First-principles data

tetragonal Pd4VW in P4/mmm
functional: DFT-HSE06
remark: doubtful: it includes the strain energy of another functional's geometry
E_form: -0.2 eV atom⁻¹

rhombohedral FHOZn in R3m, input geometry with Cm symmetry
functional: DFT (LDA)
remark: doubtful: it includes the strain energy of another functional's geometry
E_form: -1.9 eV atom⁻¹

orthorhombic Al4CoIr2Ni in Cmmm
functional: vdW-DF2
E_form: -0.8 eV atom⁻¹

trigonal BGa2P3 in P3m1
functional: DFT (LDA)
E_form: -0.2 eV atom⁻¹

monoclinic CdLi2S3SiTe in Cm
functional: DFT-r2SCAN
E_form: -1.0 eV atom⁻¹

hexagonal AsCNbTi in P63mc
functional: PET-MAD-S 1.6 (machine-learned potential)
E_form: -0.9 eV atom⁻¹

monoclinic Ga2InSb3 in C2/m
functional: DFT-r2SCAN
E_form: -0.1 eV atom⁻¹

Na2TlNbO4 in I-42m
functional: DFT-HSE06
E_form: -2.1 eV atom⁻¹

GaAl5Sb3As3 in P3m1
functional: DFT-HSE06
remark: doubtful: it includes the strain energy of another functional's geometry
E_form: -0.4 eV atom⁻¹

tetragonal Ag2LiNbSe4 in P-42m
functional: DFT-r2SCAN
E_form: -0.7 eV atom⁻¹

cubic BaGeSr in F-43m
functional: DFT-PBEsol
E_form: -0.5 eV atom⁻¹

rhombohedral As2CdSn2 in R-3m
functional: DFT-PBEsol
E_form: -0.1 eV atom⁻¹

monoclinic AlGe in Cm
functional: DFT-PBEsol
E_form: 0.1 eV atom⁻¹

hexagonal Au5Se in P-62m
functional: WC
remark: doubtful: it includes the strain energy of another functional's geometry
E_form: 0.1 eV atom⁻¹

PtZnSi in F-43m
functional: DFT-PBEsol
E_form: -0.4 eV atom⁻¹

CoGe4 in Ccce
functional: DFT-HSE06
E_form: 0.1 eV atom⁻¹

Hf2SnS6 in C2/m
functional: DFT (LDA)
remark: doubtful: it includes the strain energy of another functional's geometry
E_form: -1.3 eV atom⁻¹

Ba2Al2O5 in C2/m
functional: DFT-PBEsol
E_form: -2.9 eV atom⁻¹

NaInSiO4 in I-4
functional: SCAN
remark: doubtful: it includes the strain energy of another functional's geometry
E_form: -2.3 eV atom⁻¹

LiNa2BiBr6 in R3
functional: DFT-r2SCAN
E_form: -1.5 eV atom⁻¹

GaAl2P3 in Pmn21
functional: DFT-r2SCAN
E_form: -0.7 eV atom⁻¹

monoclinic S2SeTeZn4 in Cm
functional: DFT-r2SCAN
E_form: -0.8 eV atom⁻¹

trigonal CGaTaTi in P-3m1
functional: OFR2
E_form: -0.7 eV atom⁻¹

tetragonal Al2MnPb in I4/mmm
functional: PET-OMat-S (machine-learned potential)
E_form: 0.3 eV atom⁻¹